Calculated properties

Within r2SCAN+rVV10, Cs2SnTe3 [Pbca] is found to have a magnetic moment of 0.00 μB per atom.